First-principles data

compound & space group & method & ρ$_{calc}$ [g/cm3] \\
\hline
TaV$_2$Se$_6$ & C2/m & r2SCAN+rVV10 & 6.33 \\